DFT (PBEsol) run on Na₅InF₈ (C2/m) (remark: doubtful: it relaxed to a cell whose proportions differ from the given one's by over 8%) finished: hole mass (harmonic mean over directions) = 7.571 m_e
hybrid DFT (HSE06) run on BaIr₂B₂ (I4/mmm) finished: theoretical band gap = 0.00 eV